{"compound": "zinc-blende AlAs", "system": "(110) face, film thickness 14.1 Å", "method": "DFT-r2SCAN", "ionization potential [eV]": 5.61, "measured": "AlAs (F-43m): ionisation energy = 6 eV"}
{"compound": "CuPt-ordered Ga0.5Al0.5As", "system": "(11-20) face, film thickness 6.0 Å", "method": "HSE06@PBE", "ionization potential [eV]": 5.54}